compound  case  method  remark  result
SiHCl3* dissociation to SiHCl2* + Cl* at the (100) surface of rhodium  -  harmonic transition-state theory on RPBE//rev-vdW-DF2  it probably has a faster way to split; further bonds break past the saddle; the reactant is unbound in this method, so this means little  log10 of the forward rate constant in s⁻¹ at 200 °C 9.9; log10 of the forward rate constant in s⁻¹ at 300 °C 10.3; log10 of the forward rate constant in s⁻¹ at 400 °C 10.6
reaction Ru(CH2CHCH2)2(cod)* → Ru(CH2CHCH2)2* + cod* on Ru(0001) precovered with 7.5 CO per nm²  1.59 nm² cell, cod: 1,5-cyclooctadiene  harmonic transition-state theory on rev-vdW-DF2  this method missed its lab check on clean surfaces' barriers; only an estimate, as no saddle converged; may be too fast, as any rise to the separated fragments isn't counted  log10 of the forward rate constant in s⁻¹ at 200 °C -10.9; log10 of the forward rate constant in s⁻¹ at 300 °C -6.5; log10 of the forward rate constant in s⁻¹ at 400 °C -3.4; log10(reaction probability per collision from the gas) at 300 °C, site blocking by the layer ignored -9.0
surface reaction (CH3)3CNH2_ads → (CH3)3CNH_ads + H_ads on Mo(110) with 3.6 × 10¹⁴ cm⁻² of preadsorbed N(CH3)2  simulation cell of 1.12 nm² in the surface plane  harmonic transition-state theory on rev-vdW-DF2  this method missed its lab check on clean surfaces' barriers; the layer rearranges into a higher form than its reference, and a lower one may exist; may be too fast, as any rise to the separated fragments isn't counted  log10 of the forward rate constant in s⁻¹ at 200 °C 6.5; log10 of the forward rate constant in s⁻¹ at 300 °C 7.6; log10 of the forward rate constant in s⁻¹ at 400 °C 8.4; log10(reaction probability per collision from the gas) at 300 °C, site blocking by the layer ignored -9.1
reaction Ir(C2H4)2(Cp)* → Ir(cyclo[CCHCHCHCH])(C2H4)2* + H* on Ir(211) precovered with 7.7 NH per nm²  simulation cell of 1.82 nm² in the surface plane  harmonic transition-state theory on RPBE//rev-vdW-DF2  an adsorbate's ring lies on the surface, and has nearly left its metal; may be too fast, as any rise to the separated fragments isn't counted; the reactant is unbound in this method, so this means little  log10 of the forward rate constant in s⁻¹ at 200 °C 13.0; log10 of the forward rate constant in s⁻¹ at 300 °C 13.1; log10 of the forward rate constant in s⁻¹ at 400 °C 13.1
CH2CH(CH2)O* dissociation to CH2CHCH2* + O* at the (111) surface of platinum  -  harmonic transition-state theory on rev-vdW-DF2  this method missed its lab check on barriers  log10 of the forward rate constant in s⁻¹ at 200 °C 1.7; log10 of the forward rate constant in s⁻¹ at 300 °C 3.7; log10 of the forward rate constant in s⁻¹ at 400 °C 5.2; log10(k_rev/s⁻¹) at 300 °C, per site at unit coverages 0.8
cyclo[C(CH)CCCHCH]* to CHC(C)CHCHC* over Al-terminated Ni2Al3(10-11)  -  harmonic transition-state theory on optB88-vdW//rev-vdW-DF2  the same calculation in rev-vdW-DF2 missed its lab check on barriers; the saddle has no imaginary mode on a rigid slab; the barrier may be too low, as DFT didn't follow the whole path  log10 of the forward rate constant in s⁻¹ at 200 °C -0.1; log10 of the forward rate constant in s⁻¹ at 300 °C 2.2; log10 of the forward rate constant in s⁻¹ at 400 °C 3.8; log₁₀ of the backward rate constant kb (s⁻¹) at 300 °C 5.2
the reaction NH3* + Br* → NH2* + HBr* on Si/Ti-terminated C54-TiSi2(131) (axes a < b < c)  -  harmonic transition-state theory on r2SCAN+rVV10//rev-vdW-DF2  the same calculation in rev-vdW-DF2 missed its lab check on barriers  log10 of the forward rate constant in s⁻¹ at 200 °C, per site at unit coverages -11.0; log10 of the forward rate constant in s⁻¹ at 300 °C, per site at unit coverages -7.0; log10 of the forward rate constant in s⁻¹ at 400 °C, per site at unit coverages -4.3; log10(k_rev/s⁻¹) at 300 °C, per site at unit coverages 8.8
H2 + I → HI + H, all adsorbed, on Si-terminated HfSi(210) (axes b < c < a)  -  harmonic transition-state theory on RPBE//rev-vdW-DF2  -  log10 of the forward rate constant in s⁻¹ at 200 °C, per site at unit coverages -3.1; log10 of the forward rate constant in s⁻¹ at 300 °C, per site at unit coverages -0.5; log10 of the forward rate constant in s⁻¹ at 400 °C, per site at unit coverages 1.4; log10(k_rev/s⁻¹) at 300 °C, per site at unit coverages 10.4
CH3C(CH)NC(CH2)NC(CH2)CH3* dissociating to CH3C(CH)NC(CH2)NC(CH2)CH2* + H* on Al/Cu-terminated η2-CuAl(001) (b < c < a)  -  harmonic transition-state theory on optB88-vdW//rev-vdW-DF2  the same calculation in rev-vdW-DF2 missed its lab check on barriers  log10 of the forward rate constant in s⁻¹ at 200 °C 2.8; log10 of the forward rate constant in s⁻¹ at 300 °C 4.5; log10 of the forward rate constant in s⁻¹ at 400 °C 5.7; log10(k_rev/s⁻¹) at 300 °C, per site at unit coverages 8.2
Ru(C2H4)Cl(CO)3(a) → RuCl(CO)3(a) + C2H4(a), RuAl(110), Al/Ru termination  -  harmonic transition-state theory on RPBE//rev-vdW-DF2  a ligand is bound by another atom than usual; no saddle was found on the path  log10 of the forward rate constant in s⁻¹ at 200 °C 12.0; log10 of the forward rate constant in s⁻¹ at 300 °C 12.9; log10 of the forward rate constant in s⁻¹ at 400 °C 13.1
dissociation of adsorbed SiBrI into SiBr* and I* on Si-terminated Mo5Si3(110)  -  harmonic transition-state theory on optB88-vdW//rev-vdW-DF2  the same calculation in rev-vdW-DF2 missed its lab check on barriers  log10 of the forward rate constant in s⁻¹ at 200 °C 9.1; log10 of the forward rate constant in s⁻¹ at 300 °C 9.6; log10 of the forward rate constant in s⁻¹ at 400 °C 10.1; log10(k_rev/s⁻¹) at 300 °C, per site at unit coverages 4.6
Cu(acac)2* → Cu(CH3C(O)CHC(CH2)O)(acac)* + H* step on Al-terminated θ-CuAl2(001) with 1.6 CH3CH(CH2)CH3 per 100 Å² preadsorbed  1.83 nm² cell, acac: acetylacetonate  harmonic transition-state theory on RPBE//rev-vdW-DF2  the surface itself rearranges; a bond is so stretched that an adsorbate may be little more than its pieces; the layer rearranges into a lower form than its reference; an adsorbed state may be short-lived; it may split as it lands; counts from the reactant's rearranged layer; may be too fast, as any rise to the separated fragments isn't counted  log10 of the forward rate constant in s⁻¹ at 200 °C 0.9; log10 of the forward rate constant in s⁻¹ at 300 °C 2.9; log10 of the forward rate constant in s⁻¹ at 400 °C 4.2
the reaction Mo(PF3)6* → Mo(PF3)5* + PF3* on Mo/Si-terminated tetragonal MoSi2(110)  -  harmonic transition-state theory on RPBE//rev-vdW-DF2  only an estimate, as no saddle converged; the reactant is unbound in this method, so this means little  log10 of the forward rate constant in s⁻¹ at 200 °C -3.4; log10 of the forward rate constant in s⁻¹ at 300 °C -0.5; log10 of the forward rate constant in s⁻¹ at 400 °C 1.5
acac formation from Hacac* with H left on the surface (Hacac* → acac* + H*) on Co/Si-terminated CoSi2(110)  Hacac: acetylacetone (enol), acac: acetylacetonate  harmonic transition-state theory on optB88-vdW//rev-vdW-DF2  the same calculation in rev-vdW-DF2 missed its lab check on barriers  log10 of the forward rate constant in s⁻¹ at 200 °C 8.1; log10 of the forward rate constant in s⁻¹ at 300 °C 9.1; log10 of the forward rate constant in s⁻¹ at 400 °C 9.8; log10(k_rev/s⁻¹) at 300 °C, per site at unit coverages 4.1; log10 of the fraction of gas-phase collisions with the surface that lead to reaction at 300 °C 0.0
surface reaction SiH2Cl2* → SiH2Cl* + Cl* over CoSi(100) (Co/Si termination) at an iPr-amd coverage of 1.3 per nm²  1.56 nm² cell, iPr-amd: N,N'-diisopropylacetamidinate  harmonic transition-state theory on rev-vdW-DF2  this method missed its lab check on clean surfaces' barriers; it may split as it lands; the barrier may be too high, as the path starts above the reactants' lowest state  log10 of the forward rate constant in s⁻¹ at 200 °C 6.8; log10 of the forward rate constant in s⁻¹ at 300 °C 7.8; log10 of the forward rate constant in s⁻¹ at 400 °C 8.6
reaction Al(CH3)2Cl* → Al(CH3)Cl* + CH3* on Al/Rh-terminated RhAl(110) precovered with 11.9 F per nm²  simulation cell of 1.01 nm² in the surface plane  harmonic transition-state theory on r2SCAN+rVV10//rev-vdW-DF2  the same calculation in rev-vdW-DF2 missed its lab check on clean surfaces' barriers; the surface itself rearranges; the layer rearranges into a higher form than its reference, and a lower one may exist; an adsorbed state may be short-lived; it may split as it lands; the layer has a lower arrangement that the search missed; the saddle has no imaginary mode on a rigid slab; may include a further rebuilding of the surface; may be too fast, as any rise to the separated fragments isn't counted  log10 of the forward rate constant in s⁻¹ at 200 °C 12.1; log10 of the forward rate constant in s⁻¹ at 300 °C 12.1; log10 of the forward rate constant in s⁻¹ at 400 °C 12.2